Computed values

formula	symmetry	system	functional	remark	result
α-GaN	-	Mn on the Ga site (Mn_Ga), net charge: -1, number of unpaired electrons: 5	HSE06	-	on-site force constant of Mn along the softest direction 12.2 eV/Å²; Mn self-force constant in the principal direction of intermediate stiffness 12.6 eV/Å²; maximum principal value of the onsite force-constant tensor Φ_ii of the manganese atom 12.6 eV/Å²
4H-SiC	-	Mn on the Si site (Mn_Si), 4H, site Si_k, q = +1, 2S = 2	PBEsol	from a small supercell, whose images affect the defect strongly	on-site force constant of Mn along the softest direction 20.5 eV/Å²; Mn self-force constant in the principal direction of intermediate stiffness 22.6 eV/Å²; maximum principal value of the onsite force-constant tensor Φ_ii of the manganese atom 22.6 eV/Å²
diamond cubic Si	Fd-3m	Mn on Si's site, neutral, 3 unpaired electrons	PBEsol	rough, as its electronic state depends on the k-points; rough, as an atom is too loosely held to be harmonic	on-site force constant of Mn along the softest direction 8.8 eV/Å²; Mn self-force constant in the principal direction of intermediate stiffness 8.9 eV/Å²; maximum principal value of the onsite force-constant tensor Φ_ii of the manganese atom 11.5 eV/Å²
zinc-blende InP	-	Mn on the In site (Mn_In), net charge: -1, number of unpaired electrons: 5	r²SCAN	-	diagonal element of the isotropic on-site force-constant matrix of Mn 6.9 eV/Å²
C	Fd-3m	Mn on C's site, charge -1	PBEsol	from a small supercell, whose images affect the defect strongly	diagonal element of the isotropic on-site force-constant matrix of Mn 44.6 eV/Å²
beta-Si3N4	P63/m	Mn on Si's site, charge -2, 5 unpaired electrons	r²SCAN	-	on-site force constant of Mn along the softest direction 14.5 eV/Å²; Mn self-force constant in the principal direction of intermediate stiffness 16.4 eV/Å²; maximum principal value of the onsite force-constant tensor Φ_ii of the manganese atom 20.0 eV/Å²